First-principles data

Compound & Space group & Case & Method & Remark & Result \\
\hline
HfZr2N3 & P-6m2, #187 & neutral vacant Zr site (site 3 of 3), 48-site supercell, all Δμ = 0 relative to the elemental phases & r2SCAN & doubtful & formation enthalpy 4.05 eV \\
Pt3Bi4Te2(10-10) slab & P31m, #157 & 18.3 Å thick film & PBEsol & - & WF 4.65 eV \\
BaCuO2 & P3121 & - & HSE06 & - & calculated VBM–CBM gap 0.00 eV \\
PdAu4In & C2/m, #12 & neutral vacant In site, 36-site supercell, all Δμ = 0 relative to the elemental phases & r2SCAN & - & formation enthalpy 1.30 eV \\
Y2PtIn & P4/mmm & (110) surface, 7.5 Å film & r2SCAN & doubtful & density of states N(E) averaged over approximately EF ± 0.2 eV 0.904 states/eV per atom \\
ZrCo2P2 & I4/mmm & (100) surface, 3.7 Å film & r2SCAN & - & WF 4.81 eV \\
CaCo2P2 & P3221, #154 & Rh on the Co site (site 2 of 2), 1-in-12 replacement & HSE06 & doubtful: it includes the strain energy of another functional's geometry & ΔE_sub -1.14 eV \\
ScFeIrRh(110) slab & F-43m, #216 & 6.5 Å thick film & PBEsol & - & ⟨dNN⟩ 2.580 Å; separation of the film's two opposite outermost atomic planes 4.820 Å; shortest interatomic distance d_min 2.503 Å \\
Zr4SiC2 & P21/m & neutral Si-on-C antisite, 28-atom cell, from the pure elements & HSE06 & doubtful: it includes the strain energy of another functional's geometry & formation enthalpy 1.73 eV \\
BaLu2O4 & I41/amd, #141 & P on the O site, 1-in-16 replacement & PBEsol & - & net magnetic moment of the simulation cell (spin only) 1 Bohr magnetons \\
zinc metasilicate(001) slab & Pnma, #62 & 9.6 Å thick film & HISS & - & ionization energy 8.50 eV \\
ZrZn3 & Pm-3m, #221 & neutral vacant Zn site, simulation box of 32 atoms & LDA & - & density of states N(E) averaged over approximately EF ± 0.4 eV 0.621 states/eV per atom \\
V3CrMn(001) slab & Cmcm, #63 & 8.1 Å thick film & PET-OMat-S (machine-learned potential) & - & surface energy per unit area 2.88 J m-2 \\
SrMgPt2Zn & I-4m2, #119 & neutral Zn on the Pt site, 25-site supercell, all Δμ = 0 relative to the elemental phases & PBEsol & - & formation enthalpy 1.21 eV \\
Ba2Pd6GaAl(11-20) slab & R-3, #148 & 6.6 Å thick film & HSE06 & - & calculated VBM–CBM gap 0.00 eV \\
BaPdO3(010) slab & C2/m, #12 & 11.3 Å thick film & SCAN+rVV10 & - & calculated minimum vertical band gap 1.652 eV \\
Nb5Pd2 & I4/mmm, #139 & - & PBEsol & - & volume per atom 16.7 Å³/atom \\
NbWPd2Si2(010) slab & P21/m, #11 & 7.4 Å thick film & r2SCAN+SOC & - & calculated VBM–CBM gap 0.00 eV \\
MgCdZn2O4 & I-4, #82 & neutral Zn on the Cd site, simulation box of 32 atoms & r2SCAN & - & calculated widest band gap in the vicinity of the Fermi level 1.413 eV; calculated highest occupied to lowest unoccupied eigenvalue gap 1.413 eV \\
Pb2HgO2Cl2(110) slab & C2/m, #12 & 11.0 Å thick film & r2SCAN & - & ⟨dNN⟩ 2.363 Å; separation of the film's two opposite outermost atomic planes 10.21 Å; shortest interatomic distance d_min 2.028 Å \\
Mo2Sb3 & C2/m, #12 & - & HSE06 & - & calculated VBM–CBM gap 0.00 eV \\
In5N2PAs2(11-20) slab & R3m, #160 & 7.9 Å thick film & PBEsol & - & ionization energy 5.12 eV \\
MnFe3Ni3 & R3m, #160 & Co on the Ni site (site 1 of 3), doped with 8.33% cobalt & r2SCAN & - & density of states N(E) averaged over approximately EF ± 0.4 eV 0.916 states/eV per atom; spin polarisation near the Fermi level -39.19 %; net magnetic moment of the simulation cell (spin only) 52.66 Bohr magnetons; highest spin moment of any atom 2.744 Bohr magnetons \\
SrMgCu2Ga2(11-20) slab & P-3m1, #164 & 8.5 Å thick film & HSE12 & doubtful: it includes the strain energy of another functional's geometry & surface energy per unit area 0.93 J m-2 \\
Co3Ni2 & R-3m & (10-11) surface, 8.5 Å film & PBEsol & - & net spin moment 1.29 μB/atom \\
YAsS(010) slab & Pnma, #62 & 9.4 Å thick film & r2SCAN & - & calculated VBM–CBM gap 0.00 eV \\
Ge5Si7C4 & P1 & neutral Si vacancy (site 1 of 7), 32-atom cell & r2SCAN & - & greatest distance moved by any host atom 1.897 Å \\
CsHS2O7(010) slab & P-1, #2 & 7.6 Å thick film & LDA & doubtful: it includes the strain energy of another functional's geometry & surface energy per unit area 0.13 J m-2 \\
VIr3 & Pm-3m & Cd substituting for V, 1 in 8 & r2SCAN & - & unit cell dimension a 3.825 Å; ⟨d⟩ from the doped site to its 12 NNs 2.780 Å; relative variation of the volume per atom 1.248 % \\
indium(III) bromide & C2/m, #12 & freestanding sheet, 2-layer-thick film & r2SCAN & - & CBM depth below vacuum 4.22 eV \\
BaPd5Ga2(010) slab & Immm, #71 & 10.6 Å thick film & r2SCAN & - & surface energy per unit area 1.24 J m-2 \\
Ni3PtAg5 & Imm2, #44 & - & PBEsol & - & density of states N(E) averaged over approximately EF ± 0.4 eV 0.999 states/eV per atom; spin polarisation near the Fermi level -32.52 %; highest spin moment of any atom 0.397 Bohr magnetons; mixing enthalpy with respect to I4/mmm Ni4Ag5 and I4/mmm Pt4Ag5 -20.80 meV per atom \\